DFT results

With r2SCAN meta-GGA, we obtain for CaSnSe2 in P4/mmm a modulus of rigidity of 30 GPa and a Young's modulus of 77 GPa.

With r2SCAN meta-GGA, we obtain for Al₃₁AuO₄₈ in R3, rhombohedral a K0 of 252 GPa.

With HSE06 with spin-orbit coupling where it matters, at 300 K, we obtain for ordered AlSb₀.₁₂₅As₀.₈₇₅ in F4̄3m, cubic a m*_DOS,h (HSE06) of 0.79 m0.

With r2SCAN+rVV10, we obtain for O₂₀Sb₄TiV₂W in P2, monoclinic an enthalpy of formation of -1.9 eV/atom.

Calculations on the (201) surface of FeAl6 in Cmcm (no spin) with r2SCAN meta-GGA yield an E_vac − EF of 4.2 eV.

With r2SCAN meta-GGA, we obtain for ordered ZnSe₀.₂₅S₀.₇₅ in I4̄2m, tetragonal a high-frequency dielectric constant ε∞ (r2SCAN) of 5.66.

With G₀W₀@r2SCAN, with the vacuum from r2SCAN, we obtain for the (111̄) surface of Al₂O₇Si₂ in C2/c, monoclinic a G0W0 electron affinity of the most stable surface of 1.62 eV and an IP (G0W0, most stable surface) of 10.49 eV.

With r2SCAN+rVV10, we obtain for the (100) surface of BaNNbO₂ in P4/mmm, tetragonal (atoms: as cut) an E_vac − E_VBM (semilocal DFT) of 2.63 eV and an E_vac − E_CBM (semilocal DFT) of 2.42 eV.

With HSE06 hybrid DFT, we obtain for BiInO₄ in Cmmm, orthorhombic a magnetic moment of 0.0 μB per atom.

With HSEsol, we obtain for NbO₅W in P1̄, triclinic a calculated minimum direct energy gap of 1.27 eV and a theoretical density of 7.27 g/cc.

Calculations on Al₈CuY₂ in P4/mmm, tetragonal with r2SCAN meta-GGA yield a theoretical density of 3.78 g/cc, a formation energy with respect to competing phases of 51 meV atom⁻¹, an E_coh of 4.06 eV/atom and a DOS at the Fermi level of 0.33 per eV per atom.

With r2SCAN meta-GGA, we obtain for N₃Sc₂Y in P3̄m1, trigonal a modulus of rigidity of 147 GPa and a Young's modulus of 353 GPa.